DFT results

Sr2GaSbP(0 1 0) surface [P2_1/m], film thickness 4.4 Å | HSE | theoretical smallest direct gap 0.336 eV